First-principles data

At the PBEsol level, Mo2TiZrSi4 in Pmm2, orthorhombic shows a density of states within about 0.2 eV of the Fermi energy of 0.603 states/eV per atom. According to r²SCAN+D3(BJ), β-zirconium nitride chloride (-4.5% (0001) biaxial strain) has a lattice strain Δd/d0 of the (0001) planes of 3.443 %.